First-principles data

Hf1 Sc1 Si2 [Amm2, No. 38]; r2SCAN; interband ε2 (0.5 eV): 32; interband ε2 (0.75 eV): 29; interband ε2 (1 eV): 24; interband ε2 (1.25 eV): 23; interband ε2 (1.5 eV): 20; interband ε2 (2 eV): 17
Bi1 Ca3 Mn4 O12 [Pm, No. 6]; r2SCAN+U; theoretical band gap: 0.0 eV
Al3 Ca1 Ni1 [Pnma, No. 62]; r2SCAN; shear modulus: 52.4 GPa; Young's modulus: 129 GPa; Poisson ratio: 0.23; density: 3.35 g/cm³; hydrostatic bulk modulus: 80.4 GPa; universal anisotropy index: 0.34
Bi1 K2 Rb4 Sb1 [P-6m2, No. 187]; r2SCAN+rVV10; electron density of states mass: 0.14 m_e; effective density of conduction states at 300 K: 1.3e+18 per cm³; distance to the next conduction band: 2.02 eV; hole mass: 3.3 m_e; hole density of states mass: 8.1 m_e; effective density of valence states at 300 K: 5.7e+20 per cm³